Q: What does r2SCAN+rVV10 give for Na<sub>4</sub>TeO<sub>5</sub> (I4, tetragonal)?
A: The ρ is 4.02 g/cm3, the energy relative to competing phases is 45 meV atom⁻¹ and the cohesive energy per atom is 3.83 eV per atom.

Task: estimate the r2SCAN+D4 result for HfBBi (P-3m1, trigonal).
Answer: ρ 11.62 g/cm3 and density of states at the Fermi level 0.24 per eV per atom